Calculated properties

| formula | system | method | remark | result |
|---|---|---|---|---|
| W(110)/m-HfO2(001) (P21/c)/W(110) capacitor under short-circuit boundary conditions | 8 cation planes thick, clamped to the polar phase's lattice, twofold axis a along the polar phase's long axis, bcc W strained to fit the film, abrupt single-domain model, planes counted from an interface, mean of both sides | r2SCAN+rVV10 | not checked against measurements | mean cation Bader charge q_Bader in cation plane 1 2.41 e; mean cation Bader charge q_Bader in cation plane 2 2.64 e; mean cation Bader charge q_Bader in cation plane 3 2.64 e; mean cation Bader charge q_Bader in cation plane 4 2.64 e |
| gas-phase electron-impact dissociative ionization e + SnH(NH2)3 → Sn(NH2)3⁺ + H + 2e | - | CCSD(T)//ωB97X-D3(BJ) | not checked against measurements; a structure keeps a stray imaginary mode | 0 K thermochemical threshold energy 9.62 eV |
| CH3OH(ads) on Rh(211) | - | optB88-vdW//rev-vdW-DF2 | the same calculation in rev-vdW-DF2 missed its lab check | E_ads (negative if bound) -0.85 eV; ΔE_form with CH4, H2O and H2 gases as the energy reference 0.30 eV |
| bare Ru(0001) | methoxytrimethylsilane adsorbed, 1.01 nm² cell | optB88-vdW//r2SCAN+rVV10 | not checked against measurements | molecular adsorption energy (negative if bound) -0.81 eV |